clean (0001) face of Al2O3 in the alpha phase, surface Al atom (bonded to 5 O; 1.5 Å below the adsorbate-free surface's top heavy atom) beside reacted SiI4 (split into I3Si (on Al and O) and I (on Al)), θ = 0.73 nm⁻² by r2SCAN ΔSCF on r2SCAN+rVV10 geometries (remark: its lab check passed, but had no case like this; other products may be lower) => core-level Al 2p3/2 binding-energy shift (relative to the substrate's own line) 0.37 eV, initial-state part of the Al 2p3/2 shift (relative to the substrate's own line) 0.23 eV, final-state (screening) part of the Al 2p3/2 shift (relative to the substrate's own line) 0.14 eV